Simulation summary

CCSD(T)//ωB97X-D3(BJ) predicts that the gas-phase dissociative electron attachment e⁻ + AlMe2(iBu) → AlMe(iBu)⁻ + CH3 (remark: not checked against measurements) has a thermochemical threshold energy at 0 K of 2.46 eV. DD-r²SCAN + one-dimensional multiphonon theory with HSE06 coupling gives P on Si's site next to interstitial H in 4H-SiC [P63mc] (on the hexagonal site of Si, net spin 1 μB at charge +1 and 0 μB at charge 0, in a metastable form at charge +1) (remark: one charge is never the lowest (negative U); such values missed their lab check badly, and real capture can be far faster) a direct multiphonon capture cross-section at 300 K (hole capture at charge 0) of 9.3e-16 cm². r2SCAN gives vacancy-mediated migration of Pd in nickel monoaluminide (NiAl) [Pm-3m] (Al-substitutional, in a pair with V_Al, rich limits at Δμ_i = 0 or zero vacancy formation energy, whichever is reached first, without other compounds) (remark: this method missed its lab check; an upper bound; diffusion in real samples may be far faster) an activation energy of diffusion with equilibrium vacancies (Ni-rich) of 3.04 eV and an activation energy of diffusion with equilibrium vacancies (Al-rich) of 4.10 eV. HSE06-D3(BJ)//r²SCAN+rVV10 predicts that the reaction O-H* + SnBr4 → O-SnBr3* + HBr (first ligand exchange) on β-Ga2O3(010), hydroxylated, terminal OH 5.8 nm⁻², bridging OH 5.8 nm⁻² (cell cross-section 1.37 nm² parallel to the surface) (remark: not checked against measurements) has an adsorption energy before reaction (negative if bound) of -1.77 eV, a reaction energy (from the separated reactants to the separated products) of -0.04 eV, a reaction energy (from the separated reactants to the separated products, at the best site found) of -0.96 eV, a reaction energy (from the separated reactants to the adsorbed products, before desorption) of -0.51 eV and a desorption energy of the gaseous product of 0.47 eV. HSE06 predicts that oxygen interstitial in an amorphous Al2O3 capacitor stack with W(110) electrodes (2.2 Å from the outermost atomic plane of the electrode at interface 1, 8.8×10¹³ cm⁻²) (remark: one site in one model; unstable Bader basins) has a number of Bader electrons that the electrode gains from the defect of -1.24 and a Bader charge of the O atom of -1.63 e. PBEsol + non-self-consistent spin-orbit coupling on rescaled r²SCAN geometries predicts that a free-standing 1.36 nm thick (110) film of tungsten silicide (WSi2) [I4/mmm] (thickness 6 ML, temperature 300 K, current direction [1-1-1]) (remark: not checked against measurements) has a ballistic conductance per width of 7.08 G₀/nm, a ballistic conductance per cross-sectional area of 0.403 ×10¹⁵ S/m², a ratio to the bulk's ballistic conductance per area of 2.46 and a ratio to the bulk's conductivity (at the same constant relaxation time) of 1.05. r2SCAN gives a Ga atom (bonded to 4 O; 3.55 Å from the defect) at an O vacancy holding two H (charge +2; as one H on metal and a hydroxyl; the missing O was bonded to 2 In and 1 Zn; nearest metals In at 2.0 Å, In at 2.3 Å, Zn at 2.7 Å, Ga at 3.4 Å and Ga at 3.6 Å) in non-crystalline InGaZnO4 (remark: such values missed their lab check; a learned potential made the glass; the structure isn't a minimum in HSE06; the sign means little, as η is near 1) a quadrupole coupling C_Q of ⁷¹Ga of -16.6 MHz and a field-gradient asymmetry η of 0.95. r2SCAN gives an O atom (neighbours Ga at 1.79 Å (which has 3 O), Zn at 1.91 Å (4 O), Zn at 1.94 Å (4 O); 3.23 Å from the defect) at an O vacancy (charge +1; the missing O was bonded to 1 Ga and 2 Zn; nearest metals Ga at 1.6 Å, Zn at 1.7 Å, Zn at 2.6 Å, Ga at 3.0 Å and Zn at 3.7 Å) in amorphous indium gallium zinc oxide with an atomic ratio of In:Ga:Zn = 1:3:6 (remark: not checked against measurements; a learned potential made the glass; this form is never the stable one in HSE06) an isotropic ¹⁷O hyperfine coupling of -20.2 MHz, a principal ¹⁷O hyperfine value (smallest in size) of -6.3 MHz, a principal ¹⁷O hyperfine value (middle in size) of -7.0 MHz and a principal ¹⁷O hyperfine value (largest in size) of -47.2 MHz. r2SCAN predicts that wurtzite Al0.75Sc0.25N with 8.33% La on the cation sublattice ((0001) film, equibiaxial strain -2%, one SQS realization (Al32Sc12La4N48), single polarization domain) (remark: not checked against measurements) has a piezoelectric constant e33 of 1.82 C/m², a piezoelectric constant e31 of -0.70 C/m², a piezoelectric constant e15 of -0.57 C/m² and a piezoelectric constant e31,f of a clamped film of -1.53 C/m². r²SCAN+rVV10 predicts that HfO2:Be (Pca2₁, 3.12% cation-site substitution, 1.56% of O sites vacant for charge balance) ((001) film, 0% biaxial strain, one Hf31BeO63 SQS) has an effective coordination number of Be of 3.0, a mean bond length of Be of 1.565 Å, an effective coordination number of Hf of 6.7, a mean bond length of Hf of 2.126 Å, an effective coordination number of O of 3.3 and a mean bond length of O of 2.100 Å. r²SCAN + T-matrix predicts that the B interstitial in w-aluminium nitride (charge state +1) (remark: not checked against measurements; the defect's scattering is probably a little low; a weak resonance can come from the cell's size) has a resonant phonon-scattering frequency of 5.3 THz. PBEsol gives Sc-doped layered hexagonal GaN (37.5% of cation sites, layers held flat) (σ = 0, single SQS configuration, Ga30Sc18N48) a lattice constant a of 3.470 Å and a lattice constant c of 4.522 Å. ωB97M-V//r²SCAN+rVV10 predicts that the reaction PCl3 → PCl2* + Cl* (opening one of the surface's Si-O bonds) on dehydrated a-SiO2 (1.4 free OH nm⁻², strained and exposed Si) (cell footprint 1.45 nm²) (remark: r2SCAN+rVV10 missed its lab check on barriers; one patch of a glass that a learned potential made; the slab has a lower form) has an activation barrier (from the adsorbed state) of 0.64 eV and a transition-state energy (relative to the separated reactants) of -0.03 eV. r2SCAN predicts that Ni migration by the vacancy mechanism in Re [P63/mmc] (on Re's site, paired with a vacancy of Re) (remark: not checked against measurements) has a migration barrier (within the (001) plane) of 1.94 eV, a upper bound on the migration barrier (in all three dimensions) of 2.04 eV, a top of the highest hop in which the guest moves (above the lowest guest-vacancy pair) of 1.94 eV and a solute-vacancy binding energy (positive if they attract) of 0.10 eV. PBE0-D3(BJ)//ωB97X-D3(BJ) predicts that gaseous TiMe⁺ (triplet, cation of: methyltitanium) (remark: the singlet is spin-contaminated, so the true gap is probably about twice this) has an electronic energy of the singlet relative to the triplet of 0.47 eV. PBE0-D3(BJ)//ωB97X-D3(BJ) gives gaseous Hf(MeCp)2(OMe) (name: methoxobis(methylcyclopentadienyl)hafnium) (remark: not checked against measurements) a vertical ionization energy of 5.35 eV and an adiabatic ionization energy of 5.28 eV. r2SCAN gives interstitial oxygen in amorphous indium gallium zinc oxide (In:Ga:Zn = 2:1:1) (at a site where it rests at charge 0 as a peroxide ion, with O bonded to In at 2.25 Å, In at 2.30 Å, In at 2.63 Å, and O bonded to In at 2.18 Å, In at 2.29 Å, In at 2.30 Å) (remark: a learned potential made the glass; not checked against measurements, and a related check on crystals missed; the RPA puts such levels lower in energy; one site in one model; includes a lasting rearrangement of the glass) a transition level below conduction band (0/-2) of 0.84 eV. r2SCAN gives wurtzite AlN with 20.8% Sc on the cation sublattice (σ = 0, single SQS configuration, Al38Sc10N48) (remark: the same calculation in r2SCAN+rVV10 missed its lab check) an optical permittivity perpendicular to c of 4.68 and an optical permittivity along c of 4.88. ωB97M-V/C-PCM//B3LYP-D4 predicts that the aqueous cleavage of the Si-C bond of Si(OH)3-CH2CH2SiH3 (a cluster model of SiC or SiCO) by water (3 further explicit waters, in pure water, an alternative to the lowest path found, dissociative path) (remark: this method missed its lab check) has a Gibbs energy barrier at 25 °C (largest rise from the reactants or any minimum reached first) of 219.2 kJ/mol. LDA predicts that wurtzite GaN doped with Ca on 6.25% of cation sites and charge-compensated by vacancies on 2.08% of the N sites (unstressed, one Ga45Ca3N47 SQS, uniform polarity inversion across the flat-layer hexagonal state) (remark: not checked against measurements) has a switching barrier of 395.2 meV per formula unit, an energy of the reversed state relative to the start, with the dopants left in place of 1.5 meV per formula unit and a spontaneous polarization (half the charge switched along c) of 128.3 μC/cm². transition-state theory on optB88-vdW//r²SCAN+rVV10 gives bis(ethylcyclopentadienyl)ruthenium adsorbed on a full inhibitor layer of butylamine (bound by BuNH2 → C4H11N*; 1.7 per nm²), less one molecule per cell, on amorphous Si3N4 with 4.3 NH2 and 4.3 NH per nm² (1.16 nm² cell) (remark: not checked against measurements; one patch of a glass that a learned potential made; the slab has a lower form; with estimated vibrations) a Arrhenius activation energy of molecular desorption (250 °C) of 1.20 eV, a log10 of the rate constant of molecular desorption in s⁻¹ (150 °C) of 3.9, a log10 of the rate constant of molecular desorption in s⁻¹ (250 °C) of 6.7 and a log10 of the rate constant of molecular desorption in s⁻¹ (350 °C) of 8.5. HISS gives near-interface Ge dangling bond (back bonds: 2 Ge, 1 O) in Al2O3 on Ge(001) (0.8 Å into the Ge from interface 1, the upper (001) face of Ge against Al2O3, Fermi level at the VBM of Ge, against H2 molecules) (remark: one site in one model; not checked against measurements) a formation energy from the H-passivated site (charge +1) of 1.23 eV, a formation energy from the H-passivated site (charge 0) of 0.94 eV and a formation energy from the H-passivated site (charge -1) of 1.25 eV. r²SCAN+rVV10 predicts that the 6-cation-layer brookite TiO2(100) slab in vacuum (hkl for a 9.2 × 5.4 × 5.1 Å cell, adsorbate-free, in-plane cell optimized, areas quoted as cleaved) (remark: not checked against measurements) has a surface energy (mean of both faces) of 1.31 J/m² and a magnitude of the difference between its faces' vacuum levels of 0.00 eV. r²SCAN with HSE06 band edges gives the Mg interstitial in polar orthorhombic zirconium(IV) oxide (best-case growth conditions for incorporation, μ_Mg = -0.58 eV with the elemental standard state as zero) (remark: a lower state may be missing; not checked against measurements) a formation energy with Fermi level at valence band top (charge +2) of -4.82 eV, a formation energy with Fermi level at valence band top (charge 0) of 4.46 eV and a formation energy with Fermi level in mid gap of 0.67 eV.